DFT results

Within RPBE//rev-vdW-DF2, the surface reaction (CH3)2NNH2* → N(CH3)2* + NH2* on the (0001) facet of Ru precovered with 1.9 1,3-CHD nm⁻² (1.59 nm² cell, chd: 1,3-cyclohexadiene) (remark: any barrier to entering the layer is left out) is found to have a transition-state energy relative to the gas-phase reactant of 0.50 eV.

the reaction SiHCl3* → SiCl3* + H* on Si-terminated MnP-type RhSi(011) (axes b < a < c) precovered with 3.8 PF3 per nm² (1.58 nm² cell) was studied in RPBE//rev-vdW-DF2, where its transition-state energy relative to the gas-phase reactant equals 1.44 eV.

Within RPBE//rev-vdW-DF2, the dissociation of adsorbed Mo(PF3)6 to adsorbed Mo(PF3)5 and PF3 on the Mo(110) surface with CO preadsorbed at a coverage of 8.0 nm⁻² (1.75 nm² cell) is found to have a transition-state energy relative to the gas-phase reactant of 1.92 eV.

the reaction Co(CH2CHCH2)(CO)3* → Co(CH2CHCH2)(CO)2* + CO* on Si-terminated CoSi2(111) precovered with 6.1 Co per nm² (1.49 nm² cell) was studied in r²SCAN+rVV10//rev-vdW-DF2 (remark: the same calculation in rev-vdW-DF2 missed its lab check on clean surfaces' barriers; the barrier may be far too high, as the path may not begin at the reactant's lowest pose; may include the slab's own magnetism), where its transition-state energy relative to the gas-phase reactant equals -2.20 eV.

the reaction Ni(CH2CHCH2)(Cp)* → Ni(cyclo[CCHCHCHCH])(CH2CHCH2)* + H* on Ni-terminated δ-Ni2Si(100) (axes b < a < c) precovered with 5.7 CH3 per nm² (1.05 nm² cell) was studied in rev-vdW-DF2 (remark: this method missed its lab check on clean surfaces' barriers; the layer rearranges into a higher form than its reference, and a lower one may exist; the barrier may be too low, as DFT didn't follow the whole path; any barrier to entering the layer is left out), where its transition-state energy relative to the gas-phase reactant equals -0.07 eV.

the reaction HCOOH* → HCOO* + H* on Rh(111) precovered with 1.9 acac per nm² (1.57 nm² cell, acac: acetylacetonate) was studied in r²SCAN+rVV10//rev-vdW-DF2 (remark: the same calculation in rev-vdW-DF2 missed its lab check on clean surfaces' barriers; any barrier to entering the layer is left out; the slab's lower magnetic state isn't used), where its transition-state energy relative to the gas-phase reactant equals -0.74 eV.

the reaction Ir(hfac)(CO)2* → Ir(CO)2* + hfac* on Ir(111) precovered with 5.6 NH per nm² (1.61 nm² cell, hfac: hexafluoroacetylacetonate) was studied in r²SCAN+rVV10//rev-vdW-DF2 (remark: the same calculation in rev-vdW-DF2 missed its lab check on clean surfaces' barriers; the layer has a lower arrangement that the search missed; the barrier may be too high, as the path starts above the reactants' lowest state; counts from the reactant's rearranged layer; the top may be too high, as its layer is in a higher form than the reactant's; the search may have missed a lower arrangement of the layer), where its transition-state energy relative to the gas-phase reactant equals -1.85 eV.

the splitting of adsorbed MoCl5 into adsorbed MoCl4 and one Cl adatom on the Si-terminated (112) face of tetragonal MoSi2 precovered with chlorine at an areal density of 6.5 atoms/nm² (1.24 nm² cell) was studied in r²SCAN+rVV10//rev-vdW-DF2 (remark: the same calculation in rev-vdW-DF2 missed its lab check on clean surfaces' barriers; the barrier may be far too high, as the path may not begin at the reactant's lowest pose; the saddle has no imaginary mode on a rigid slab; the surface itself rearranges; the layer rearranges into a higher form than its reference, and a lower one may exist; may include a further rebuilding of the surface; the saddle is mainly another motion than the bond's breaking; further bonds break past the saddle), where its transition-state energy relative to the gas-phase reactant equals 0.38 eV.